GGA-PBE predicts that FeTlO3 (space group R-3c, #167) (-3% biaxial strain in the (10-10) plane) has a total magnetic moment per atom of 0.57 μB per atom.
GGA-PBE gives double perovskite OsLiBa2O6 (+0.75% biaxial strain in the (111) plane) a total magnetic moment per atom of 0.06 μB per atom.
PBE+U gives MnSr3O5 (space group I4/mcm, #140) a total magnetic moment per atom of 0.00 μB per atom.
AM05 predicts that Cu5Ni4Co (space group P-6m2, #187) (-3% biaxial strain in the (0001) plane) has a total magnetic moment per atom of 0.16 μB per atom.